| Formula | System | Theory | Remark | Result |
|---|---|---|---|---|
| SiH(CH3)3* → Si(CH3)3* + H* on Ir(111) precovered with 7.8 Cl/nm² | surface cell area 1.03 nm² | r2SCAN+rVV10//rev-vdW-DF2 | the same calculation in rev-vdW-DF2 missed its lab check on clean surfaces' barriers; the search may have missed a lower arrangement of the layer; the clean surface's value is doubtful | ΔE_TS relative to the clean surface (gas-phase reference for both) 0.31 eV |
| the aqueous oxidation of the Si-H bond of SiH(SiH3)2-H (a cluster model of silicon) by HO2⁻ | 2 further explicit waters, etchant at 1 mol/L, multistep oxidation | r2SCAN-D4/SMD//B3LYP-D4 | this method missed its lab check | ΔG‡ at 25 °C (maximum rise in G from the reactants or any prior minimum) 39.3 kJ mol⁻¹; log₁₀(k_TST/s⁻¹) per bond (25 °C, [etchant] = 1 M) 5.9 |